a-In-Ga-O (cation ratio In:Ga = 1:1), In atom (bonded to 5 O at 2.04 to 2.25 Å), defect-free, quenched sample 4 by r2SCAN with semicore states (remark: such values missed their lab check, which had only other elements; a learned potential made the glass) => quadrupole coupling C_Q of ¹¹⁵In -359 MHz
gaseous Ti(C5Me5)(OMe)2⁻, singlet, anion of: dimethoxo(pentamethylcyclopentadienyl)titanium by PBE0-D3(BJ)//ωB97X-D3(BJ) (remark: a ground state's spin is unsure; more diffuse functions might bind the anion more; the ion is at best metastable) => electronic energy of the triplet relative to the singlet -0.03 eV